Crystal, System, Functional, Remark, Result
amorphous InGaZnO_x (In/Ga/Zn molar ratio 3/1/1), "In atom (neighbours O at 2.02, 2.11, 2.13, 2.17 and 2.45 Å; nearest metal In at 3.24 Å; 4.25 Å from the defect) at an O vacancy (charge +1; the missing O was bonded to 2 In and 1 Ga; nearest metals Ga at 1.9 Å, In at 2.2 Å, In at 2.6 Å, In at 3.5 Å and In at 3.7 Å)", r2SCAN meta-GGA, a learned potential made the glass; it may ionize in a larger cell; this form is never the stable one in HSE06, net s spin on the atom (in its PAW sphere) 0.013 electrons; net p spin on the atom (in its PAW sphere) 0.004 electrons; net d spin on the atom (in its PAW sphere) 0.001 electrons
gas-phase dissociative ionization e⁻ + Sn(OH)(OiPr) → Sn(OH)⁺ + OiPr + 2 e⁻, -, CCSD(T)//ωB97X-D3(BJ), not checked against measurements, thermochemical threshold energy at 0 K 10.43 eV
H₂* dissociation to 2 H* on Cp/Ru(0001) at 1.3 Cp/nm², slab cell with a surface area of 1.59 nm², rev-vdW-DF2, this method missed its lab check on clean surfaces' barriers; the clean surface's cell may differ in width, "energy of the transition state less that on the clean surface, both relative to the gas 0.02 eV"
pristine surface of amorphous InGaZnO₄, "C atom (bonded to 2 O, and to O of the surface) of intact adsorbed CO2, coverage 0.86 × 10¹⁴ cm⁻²", PBEsol ΔSCF on r2SCAN+rVV10 geometries, "its lab check passed, but had no case like this; one small patch, and a learned potential made the glass; a bond of the surface opens; less sure, as electrons probably drifted into a level that the hole pulls down", "core-level C 1s binding energy (from the vacuum level of the adsorbate-free surface, calibrated to one measured line) 295.33 eV"
gaseous CH3CF2, "name: 1,1-difluoroethyl radical", binary-encounter-Bethe (BEB) theory on Hartree-Fock orbitals with an ωB97M-V threshold, not checked against measurements, total electron-impact ionization cross section at 10 eV 0.0525 Å²; total electron-impact ionization cross section at 12 eV 0.169 Å²; total electron-impact ionization cross section at 15 eV 0.322 Å²; total electron-impact ionization cross section at 20 eV 1.05 Å²; total electron-impact ionization cross section at 30 eV 2.96 Å²; total electron-impact ionization cross section at 50 eV 5.06 Å²
cubic diamond (C), "substitutional O atom (OC), q = +2, no scattering by free electrons or holes", PBEsol (partly with r2SCAN force constants) + T-matrix and Boltzmann transport, "the same calculation in r2SCAN missed its lab check on dopants that give free carriers; from a small supercell, whose images affect the defect strongly", lattice thermal conductivity at 300 K (1e17 defects/cm³) 2300 W/(m K); lattice thermal conductivity at 300 K (1e18 defects/cm³) 2210 W/(m K); lattice thermal conductivity at 300 K (1e19 defects/cm³) 1730 W/(m K); lattice thermal conductivity at 300 K (1e20 defects/cm³) 788 W/(m K); lattice thermal conductivity at 300 K (1e21 defects/cm³) 288 W/(m K)
an extra La atom in amorphous SiO2, "charge +2, Fermi level at mid-gap, mean over cells' lowest sites", PBEsol on r2SCAN geometries, not checked against measurements; a learned potential made the glass; charge or spin leaves the guest in some cells, solution energy (against bulk La) -0.28 eV; solution energy (against a free La atom) -5.02 eV
otherwise H-terminated Si(110), "reaction SiH2Cl2(g) → SiHCl2* + H* (dissociative adsorption) at two bonded surface atoms (bare Ge and bare Ge), in-plane supercell area 1.25 nm²", rev-vdW-DF2//r2SCAN+rVV10, not checked against measurements, adsorption energy before reaction (negative if bound) -0.38 eV; reaction energy (from the separated reactants to the product) -1.53 eV
single Ru adatom on 1 ML pseudomorphic Ru/Ta(110), -, DFT (PBEsol), "not checked against measurements; the adatom is partly embedded, or the surface buckles under it; the clean slab's structure differs between functionals; the added element's arrangement is assumed", hopping diffusion barrier in the easiest direction 0.486 eV
RhH(PF₃)₂ adsorbed on the Al/Rh-terminated RhAl(110) surface, -, rev-vdW-DF2, this method missed its lab check, "formation energy (against Rh(s), HF(g), PH3(g) and H2(g)) -5.59 eV"
gas-phase reaction TiF4 + H2O → TiF3(OH) + HF, -, PBE0-D3(BJ), not checked against measurements; the saddle lies below the separated products; the barrier from the reactants' complex may be much higher, "activation enthalpy at 298 K (one step, from separated reactants) 30.9 kJ/mol; activation entropy at 298 K and 1 bar (one step, from separated reactants) -131 J/(mol K)"
gas-phase reaction AlEt3(NMe3) → AlEt3 + NMe3, -, ωB97M(2)//PBE0-D3(BJ), this method missed its lab check, bond dissociation enthalpy at 298 K 115.3 kJ/mol